First-principles data

Crystal, Case, Method, Remark, Ionisation energy (polarization's positive face) [eV], Ionisation energy (polarization's negative face) [eV], Electron affinity (polarization's positive face) [eV], Electron affinity (polarization's negative face) [eV], Computed band gap (counting any surface states) [eV]
free-standing (011) slab of polar orthorhombic (Pca21) HfO2 with 6 cation layers, "[001] polar axis, 1×2 in-plane supercell, 1 extra O²⁻ on the positive surface and 1 missing from the negative surface per 74 Å²", one-shot HSE06 on r2SCAN+rVV10 orbitals and geometries, not checked against measurements; the k-mesh can miss a band edge, 6.02, 6.67, 1.79, 2.45, 4.2